{"compound": "Y(OH)F2·H2O", "space_group": "Pnma", "system": "orbitals: F H O Y", "method": "r2SCAN+rVV10", "exfoliation energy [meV/Å²]": 73.4, "F s contribution to the monolayer valence band maximum [%]": 0.0, "F p-orbital character of the VBM in the freestanding monolayer [%]": 14, "H s contribution to the monolayer valence band maximum [%]": 0.0, "O s contribution to the monolayer valence band maximum [%]": 0.0, "O p-orbital character of the VBM in the freestanding monolayer [%]": 82}
{"compound": "intermetallic Mg₂Ru₅Sn₃", "space_group": "P4/mmm", "method": "r²SCAN", "remark": "the magnetic order is undecided", "largest atom-resolved magnetic moment [μ_B]": 0.27, "magnetization [T]": 0.05, "magnitude of the spin polarization at the Fermi level [%]": 24, "lowest energy among non-FM spin configurations, referenced to FM [meV per magnetic atom]": 0.3}